La7Sc (space group P-6m2) by DFT-LDA (remark: doubtful: it includes the strain energy of another functional's geometry) → energy of mixing from Sc and La in the P63/mmc structure 12.61 meV/atom